First-principles data

elemental silicon, In$_{Si}$–Zn$_{Si}$ pair, charge 0, spin 1/2, about Cs symmetry, nucleus: Si with 1 Zn at 2.32 Å and 3 Si at 2.33 to 2.36 Å, 4.07 Å from the atom with the most spin
functional: HSE06 hybrid DFT
remark: the cell is far too small for this state; rough, as it's sensitive to the k-mesh; the isotropic part lacks core polarization
principal ²⁹Si hyperfine value (smallest in size): 9.67 MHz
principal ²⁹Si hyperfine value (middle in size): 12.4 MHz
principal ²⁹Si hyperfine value (largest in size): 14.6 MHz

α-quartz silicon(IV) oxide, V$_{Si}$, charge -3, spin 1/2, about C1 symmetry, nucleus: Si with 4 O at 1.57 to 1.66 Å, 3.75 Å from the atom with the most spin
functional: HSE06 hybrid DFT
remark: HSE06, which gave the structure, may spread the hole too far; the isotropic part lacks core polarization
principal ²⁹Si hyperfine value (smallest in size): -22.1 MHz
principal ²⁹Si hyperfine value (middle in size): -22.7 MHz
principal ²⁹Si hyperfine value (largest in size): -35.9 MHz

β-trisilicon tetranitride, B$_{Si}$–C$_{N}$ pair, charge +1, spin 1/2, on the N site with 3 Si at a mean 1.73 Å, about C1 symmetry, nucleus: Si with 4 N at 1.71 to 1.91 Å, 2.81 Å from the atom with the most spin
functional: HSE06 hybrid DFT
remark: the isotropic part lacks core polarization
principal ²⁹Si hyperfine value (smallest in size): -51.5 MHz
principal ²⁹Si hyperfine value (middle in size): -52.0 MHz
principal ²⁹Si hyperfine value (largest in size): -63.2 MHz

4H-carborundum, O$_{C}$–V$_{C}$ pair, 4H polytype, charge +1, spin 1/2, on the hexagonal site of C and the quasi-cubic site of C, about Cs symmetry, nucleus: Si with 4 C at 1.88 to 1.93 Å, 3.12 Å from the atom with the most spin, mean of 2 alike
functional: HSE06 hybrid DFT
remark: rough, as it's sensitive to the k-mesh; the isotropic part lacks core polarization
principal ²⁹Si hyperfine value (smallest in size): -5.45 MHz
principal ²⁹Si hyperfine value (middle in size): -5.52 MHz
principal ²⁹Si hyperfine value (largest in size): -8.58 MHz

Si2N2O (space group Cmc21), vacancy of O, charge -1, spin 1/2, about C1 symmetry, nucleus: Si with 3 N at 1.79 to 1.84 Å and 1 Si at 2.38 Å, with the most spin
functional: HSE06 hybrid DFT
remark: the isotropic part lacks core polarization
principal ²⁹Si hyperfine value (smallest in size): -24.2 MHz
principal ²⁹Si hyperfine value (middle in size): 33.1 MHz
principal ²⁹Si hyperfine value (largest in size): 35.8 MHz